When a Hf atom (in C6H17HfN3; bonded to 3 N and C, and to 2 O of the surface) of the adsorbed product of the step O-Hf(NMe2)3* + O → O-Hf(NMe2)2(NMeCH2)* + OH (earlier: Hf(NMe2)4 binds at O-H and loses NMe2 as HNMe2) on ($\bar{1}$11)-oriented monoclinic HfO$_2$ after surface hydroxylation (2.3 × 10¹⁴ terminal and 2.3 × 10¹⁴ bridging OH groups/cm²) (adsorption density 0.76 nm⁻²) is calculated with HSE06 ΔSCF on r²SCAN+rVV10 geometries (remark: its lab check passed, but had no case like this; the product may have lower forms; less sure for a transition metal in a compound), the core-level Hf 4f7/2 binding-energy shift (relative to the substrate's own line) is -0.74 eV.